Computed values

Formula; System; Theory; Remark; Result
thermal ALD process for TiSi2 with a TiI4 dose, then a SiH2Cl2 dose, on Si/Ti-terminated C54-TiSi2(131) (cell axes a < b < c); doses: 10 Pa for 2 s then 100 Pa for 10 s, with 5 s purges; a mean-field microkinetic model on r2SCAN+rVV10//rev-vdW-DF2 (worse than guessing on published processes); "this model missed its lab check; some by-products' volatility is assumed; saturation is unsure, as dense layers rebuild the surface; no growth of TiSi2; that may be false, as this functional puts deposition too far uphill"; "net number of Si atoms deposited per unit area per cycle at 100 °C 0.00 atoms/nm²; net number of Ti atoms deposited per unit area per cycle at 100 °C 0.00 atoms/nm²; net number of Si atoms deposited per unit area per cycle at 300 °C 0.0058 atoms/nm²; net number of Ti atoms deposited per unit area per cycle at 300 °C 0.00 atoms/nm²"
plasma-free ALD of ZrSi2 on the Si-terminated (021) face of ZrSi2 (axes ordered c < a < b) with sequential ZrBr4, SiH4 and H2 pulses; doses: 10 Pa for 2 s then 100 Pa for 10 s then 100 Pa for 10 s, with 5 s purges; a mean-field microkinetic model on rev-vdW-DF2 (worse than guessing on published processes); "this model missed its lab check; some by-products' volatility is assumed; self-limited growth"; "net number of Si atoms deposited per unit area per cycle at 400 °C 1.2 atoms/nm²; net number of Zr atoms deposited per unit area per cycle at 400 °C 0.61 atoms/nm²"
thermal ALD of Ti5Si3 on Si/Ti-terminated Ti5Si3(0001) from TiF4, then SiH2Cl2; doses: 10 Pa for 2 s then 100 Pa for 10 s, with 5 s purges; a mean-field microkinetic model on optB88-vdW//rev-vdW-DF2 (worse than guessing on published processes); "this model missed its lab check; some by-products' volatility is assumed; etching; that may be false, as this functional puts deposition too far uphill"; "net number of Si atoms deposited per unit area per cycle at 200 °C -0.15 atoms/nm²; net number of Ti atoms deposited per unit area per cycle at 200 °C -0.25 atoms/nm²"